Ga1 P1, Ga-site Ta, net magnetization 2 μB (q = 0), 1 μB (q = -1)
functional: HSE06
remark: the spin is unsure; such values missed their lab check
reorganization energy in charge state 0, from the optimized geometry of charge state -1: 0.08 eV
S (q = 0, from the q = -1 geometry): 3.0
energy of the effective phonon mode at charge 0, 1D configuration coordinate for the 0/-1 transition: 23 meV
reorganization energy in charge state -1, from the optimized geometry of charge state 0: 0.08 eV
S (q = -1, from the q = 0 geometry): 2.9
energy of the effective phonon mode at charge -1, 1D configuration coordinate for the 0/-1 transition: 23 meV